formula, symmetry, system, functional, volume [A^3/atom]
Rh3AsP, I212121, +0.8% biaxial strain in the (100) plane, r²SCAN, 14.7